Calculated properties

At the r²SCAN+rVV10 level, Ta₂SbSe₂ (P2₁/m) shows a shear modulus μ of 56 GPa and a modulus of elasticity of 139 GPa.